DFT results

r2SCAN+rVV10 gives ReHg7P16 [Amm2, #38] a theoretical band gap of 0.0 eV.
HSE predicts that Ba3CaO4 [Amm2, #38] has a theoretical band gap of 3.8 eV.
HSE predicts that NaCdAs7O18 [R3m, #160] has a theoretical band gap of 4.5 eV.
HSEsol gives Cu3TaTe2Se2 [Cmm2, #35] a theoretical band gap of 1.9 eV.
r²SCAN predicts that SnTe3 [P4/nmm, #129] has a theoretical band gap of 0.0 eV.
r²SCAN predicts that Ir3PtSn4 [Pmna] has a theoretical band gap of 0.0 eV.
r²SCAN predicts that Zn2SnSiP4 [I-4, #82] has a theoretical band gap of 1.5 eV.
HSE gives CsIn9As8Te2 [I-4m2] a theoretical band gap of 0.5 eV.
HSE06+D3 predicts that CsAgTe [P4/nmm] has a theoretical band gap of 1.8 eV.
r2SCAN+rVV10 gives LiAlAs4 [F222] a theoretical band gap of 1.4 eV.
HSE gives rutile ZnF2 a theoretical band gap of 6.2 eV. As measured, it has a band gap of 7.0 eV.
HSE gives HgC12F23 [P-1, #2] a theoretical band gap of 5.2 eV.
HSE gives Ba18Y11Mo6SbO54 [P-1, #2] a theoretical band gap of 1.0 eV.
G0W0 with spin-orbit coupling gives AgBi2O2(PO4) [Pna2_1, #33] a theoretical band gap of 3.9 eV.
r2SCAN+rVV10 predicts that KLa4Ti12Bi18 [Fmm2, #42] has a theoretical band gap of 0.0 eV.
HSE predicts that Ho2O2Te [I4/mmm, #139] (remark: 4f levels left out) has a theoretical band gap of 1.6 eV.
r2SCAN+U predicts that V2WO8 [P-3m1, #164] has a theoretical band gap of 2.2 eV.
GGA-PBEsol predicts that ScNbSi [Pnma] has a theoretical band gap of 0.0 eV.
HSE gives Mo2Te3S [P63/mmc] a theoretical band gap of 1.1 eV.
r2SCANh gives RbCa7W7ReO32 [P2, #3] a theoretical band gap of 4.2 eV.
HSE predicts that Y7CuIr16O48 [P31m, #157] has a theoretical band gap of 0.2 eV.
r2SCAN+rVV10 predicts that Mg25Sn2As14 [P1] has a theoretical band gap of 1.0 eV.
r²SCAN gives Zn20Si20AsN39 [P1, #1] a theoretical band gap of 2.6 eV.
r2SCAN+U gives Mg8MnMo15O32 [P-1, #2] a theoretical band gap of 0.9 eV.